First-principles data

- Si(100)-(2×1), with one NH2 and one H on each dimer, and every NH2 on the same side of the row, recoil ejection of NH2 from the surface, T = 0 K, supercell area 1.18 nm², one trajectory following a 4.814 eV outward normal recoil of the whole NH$_2$ species, with its N atom 0.61 Å deeper than the topmost atom and 1 N–Si bond to the surface: r2SCAN molecular dynamics out-of-plane translational kinetic energy of the NH$_2$ group at time 7.41 fs 3.44 eV, out-of-plane translational kinetic energy of the NH$_2$ group at time 16.19 fs 1.91 eV, out-of-plane translational kinetic energy of the NH$_2$ group at time 28.19 fs 0.98 eV, out-of-plane translational kinetic energy of the NH$_2$ group at time 46.19 fs 0.58 eV